DFT results

## MgCrCo2B4 (#47)
HISS results
calculated band gap: 0.00 eV

## Na2ThSb2 (#164)
HSE06 results
calculated band gap: 1.22 eV

## SnGe3S4 (Pmmm), at 1.5 GPa
r²SCAN results
lattice parameter a: 3.854 Å
lattice parameter b: 5.471 Å
unit-cell parameter c: 7.739 Å
ρ: 4.731 g/cm3
mean nearest-neighbour distance: 2.693 Å
shortest Sn nearest-neighbour distance: 2.735 Å

## Li4RhAg3 (#166)
r²SCAN results
heat of formation: -0.11 eV atom⁻¹

## C2N2Se (Pbca)
r2SCAN+D3(BJ) results
remark: doubtful: the result may have an error that comes from the set-up or the analysis
electron effective mass m*: 1.40 m₀

## C24H20ClNO2S2 (#2)
vdW-DF-cx results
remark: doubtful
electron effective mass m*: 6.47 m₀

## C6H4N2Se (#14), at 3 GPa
PET-OMAD-S+D3(BJ) (machine-learned potential) results
minimum optical phonon frequency ω_min at the Γ point (imaginary modes negative): 34.21 cm^-1

## I2Br (#5)
MACE-MPA-0+D3(BJ) (machine-learned potential) results
volume: 41.2 Å^3/atom

## GaAlAsSb (#26)
N12-SX results
calculated minimum direct band gap: 0.914 eV

## Mg2TaSe3 (#164)
LDA results
heat of formation: -0.80 eV atom⁻¹

## Cu3Sb4 (#12), at 7.5 GPa
PBEsol results
near-Fermi-level density of states (DOS, window half-width ≈ 0.2 eV): 0.351 states/eV per atom

## Sr2GeO2S2 (C2/m)
PBEsol results
remark: without LO-TO splitting
ω_max(Γ): 674 cm^-1

## HgTe (F-43m), -1% biaxial strain in the (110) plane
r²SCAN results
elastic strain energy: 1.397 meV/atom
mean in-plane stress σ_∥ (positive = tensile): -0.641 GPa

## Mo3Ir2NiSi3 (#156)
PBEsol results
near-Fermi-level density of states (DOS, window half-width ≈ 0.2 eV): 0.575 states/eV per atom
G_Hill: 31.33 GPa
E_Hill: 89.40 GPa
elastic stiffness coefficient c11: 228.5 GPa
elastic stiffness coefficient c12: 194.3 GPa
elastic stiffness coefficient c13: 171.9 GPa

## In2Al3AsP4 (#160), +0.8% biaxial strain in the (0001) plane
HSE06 results
calculated minimum direct band gap: 1.883 eV
harmonic mean of the directional hole effective masses: 0.287 m₀
elastic strain energy: 1.518 meV/atom
mean in-plane stress σ_∥ (positive = tensile): 1.310 GPa

## BaSrFe2O6 (#123), +2.25% shear strain between [001] and [100]
OFR2 results
remark: doubtful
spin polarisation of the electronic states near the Fermi level: -19.93 %

## Hf2WAl2Ga (#12), +4.5% shear strain between [001] and [010]
HSE06 results
near-Fermi-level density of states (DOS, window half-width ≈ 0.2 eV): 0.442 states/eV per atom
elastic strain energy: 10.77 meV/atom
τ_shear: 4.411 GPa

## WMn2Ge (#123)
rSCAN results
minimum optical phonon frequency ω_min at the Γ point (imaginary modes negative): 125.3 cm^-1

## vanadyl dibromide (#71), spins ferromagnetic
r2SCAN+D3(BJ) results
net magnetization: 0.25 μB per atom

## Ba2MnSe4 (#69)
BEEF-vdW results
remark: not the ground state
net magnetization: 0.00 μB per atom

## RuNiSi (#129)
r²SCAN results
remark: doubtful: the cell is unstable against strain in DFT
K_0: 233 GPa

## calcium silicon nitride (#122)
SCAN+rVV10 results
heat of formation: -1.53 eV atom⁻¹

## Ti2NiSi2 (P4/mbm)
r²SCAN results
volume: 13.7 Å^3/atom

## Ba2YZrO6 (#12)
PBEsol results
near-Fermi-level density of states (DOS, window half-width ≈ 0.2 eV): 1.059 states/eV per atom

## MgZrCoRh (P-42m)
HSE06 results
volume: 15.3 Å^3/atom

## CoNi2Ga (#123), -3% biaxial strain in the (001) plane, other dimensions held
r²SCAN results
mean nearest-neighbour distance: 2.468 Å
shortest Co nearest-neighbour distance: 2.468 Å
first-shell Co bond distance (max.): 2.475 Å

## Al2B5N4P3 (#44)
GFN1-xTB (tight binding) results
near-Fermi-level density of states (DOS, window half-width ≈ 0.4 eV): 0.298 states/eV per atom

## Nb4CrOsB4 (#83)
MACE-MPA-0 (machine-learned potential) results
elastic stiffness coefficient c44: 197.9 GPa
ν (Hill average): 0.277
isotropic aggregate V_P: 7.612 km s⁻¹
transverse elastic wave velocity in the polycrystal: 4.228 km s⁻¹
θ_D from the mean sound velocity: 615.2 K

## Cu5Al4 (#139), -3% uniaxial strain along [100]
MACE-MPA-0 (machine-learned potential) results
volume: 13.2 Å^3/atom

## Au3GaTe4 (#121)
PET-OMat-S (machine-learned potential) results
K_0: 49 GPa

## Nb5WMo4 (#123)
HSE06 results
volume: 16.5 Å^3/atom

## RhCo3Ag3Cu (P-4m2)
r²SCAN results
remark: doubtful: it relaxed to a cell whose proportions differ from the given one's by over 8%
near-Fermi-level density of states (DOS, window half-width ≈ 0.2 eV): 0.663 states/eV per atom
spin polarisation of the electronic states near the Fermi level: -58.32 %
largest local magnetic moment (spin contribution): 2.103 Bohr magnetons